Calculated properties

According to PBEsol+D3(BJ)+SOC, tetragonal NaRbTe (P4/nmm) (remark: doubtful) has a harmonic average of the effective mass of holes over crystal directions of 0.878 mₑ.

At the DFT-HSE06 level, ZrTi2InB (P4/mmm) shows an average volume per atom of 17.3 Å³ per atom.

At the DFT-r2SCAN level, MnRh2Al3 (P4/mmm) (+0.75% biaxial strain in the (001) plane) shows an ε⊥ (normal to the (001) plane) of -0.805 %.

According to PET-OMat-S (machine-learned potential), monoclinic Sr3PN (Cm) (remark: doubtful: the cell and its end members may not have kept one structure) has a mixing energy relative to Sr3N2 and Sr3P2 in the C2/m structure of 79.40 meV atom⁻¹.